## aluminum (Fm-3m, no. 225)
rev-vdW-DF2 results
minimum Al-Al distance: 2.859 Å

## Σ7 (321)[-111] symmetric tilt grain boundary in L12 Al3Sc
r²SCAN results
minimum Al-Al distance: 2.51 Å
closest Al-Sc approach: 2.75 Å
minimum Sc-Sc distance: 3.16 Å

## Σ13 (431)[-111] symmetric tilt grain boundary in CsCl-type NiAl
r²SCAN results
minimum Al-Al distance: 2.62 Å
closest Al-Ni approach: 2.31 Å
minimum Ni-Ni distance: 2.50 Å